Simulation summary

Compound & Symmetry & Case & Method & Remark & Result \\
\hline
TeSbBr & P3m1, No. 156 & - & rev-vdW-DF2 & - & volume per atom 33.0 A^3/atom \\
GaAlP2 & I-42d & - & GGA-PBEsol & - & E_form -0.49 eV atom⁻¹ \\
ZnO & F-43m & -2.4% uniaxial strain along [110] & CHGNet 0.3.0 (machine-learned potential) & - & elastic strain energy 2.100 meV atom⁻¹; uniaxial stress (tension positive) -2.219 GPa \\
Na2Cu2ZrSe4 & C2/m & - & HLE17 & doubtful: the gap is so narrow that the bands may be crossed or inverted & theoretical lowest direct bandgap 0.096 eV \\
WMoRu4Cu2 & Amm2, No. 38 & - & LAK & doubtful: it includes the strain energy of another functional's geometry & E_form 0.12 eV atom⁻¹ \\
V5Pd & Cmmm, No. 65 & -1.5% uniaxial strain along [001] & r²SCAN & - & first-shell V bond distance (max.) 3.098 Å; mean transverse normal strain 0.486 % \\
In2PbGeI4Br2 & Cm & - & r2SCAN+rVV10 & - & volume per atom 37.1 A^3/atom \\
Ti3PtCo2 & P4/mmm, No. 123 & - & MVS & - & DOS within ~0.2 eV of E_F 0.734 states/eV per atom; spin polarization around the Fermi energy 48.92 %; max. atomic spin moment m_s 1.060 Bohr magnetons \\
Rh5Zn & P4/mmm & +2.4% biaxial strain in the (001) plane, other dimensions held & GGA-PBEsol & - & wavenumber of the lowest-lying optical phonon at the Brillouin zone centre (negative if imaginary) 84.72 1/cm \\
Cd2Pb3S3Se2 & Imm2, No. 44 & - & HSE & - & E_form -0.50 eV atom⁻¹ \\
Ag2HgGeTe4 & I-4, No. 82 & +1.5% biaxial strain in the (001) plane & r2SCAN+D3(BJ)+SOC & - & volume per atom 31.9 A^3/atom \\
NaSr2LaS4 & P2/m, No. 10 & - & r²SCAN & - & directionally averaged hole effective mass (harmonic mean) 0.925 m0 \\